## Ni3Pt4Zn2 [C2/m]
DFT (r2SCAN) results
N(EF) with SOC: 0.60 per eV per atom
cohesive energy Ec including the spin-orbit interaction: 4.42 eV/atom

## Co4Ge4Sn2Y [I-42m]
DFT (r2SCAN) results
N(EF) with SOC: 0.36 per eV per atom

## MgAuZn4 [F-43m]
DFT (r2SCAN) results
N(EF) with SOC: 0.36 per eV per atom

## Al5AuV6 [Immm]
DFT (r2SCAN) results
N(EF) with SOC: 0.26 per eV per atom